Calculated properties

metathesis reaction Ti(CH₃)Cl₃ + Al(C₂H₅)₃ → Ti(C₂H₅)Cl₃ + Al(C₂H₅)₂(CH₃) in the gas phase by PW6B95-D3(BJ)//ωB97X-D3(BJ) (remark: not checked against measurements) -> transition-state enthalpy at 298 K (relative to the separated reactants, singlet path, step 1 of 2) -0.1 kJ/mol
reaction IrCl₃(g) + SiH₂Cl₂(g) → Ir(SiHCl₂)Cl₂(g) + HCl(g) by CCSD(T)//ωB97X-D3(BJ) (remark: not checked against measurements; a large T1 diagnostic; strong spin-orbit coupling is left out; its basis overbinds saddles with such heavy atoms, so the barrier is probably too low) -> transition-state enthalpy at 298 K (relative to the separated reactants, triplet path, step 1 of 2) -83.0 kJ/mol
gas-phase ligand exchange Ir(CH2CHCHCH2)Cp + Al(CH3)3 → Ir(CH2CHCHCH2)(CH3) + Al(CH3)2Cp by ωB97M-V//ωB97X-D3(BJ) (remark: not checked against measurements) -> transition-state enthalpy at 298 K (relative to the separated reactants, singlet path, step 1 of 2) 83.2 kJ/mol
the gas-phase ligand exchange Ti(CH3)CpCl2 + Al(CH3)3 → Ti(CH3)2CpCl + Al(CH3)2Cl by ωB97M-V//ωB97X-D3(BJ) (remark: not checked against measurements) -> transition-state enthalpy at 298 K (relative to the separated reactants, singlet path, step 2 of 2) -5.2 kJ/mol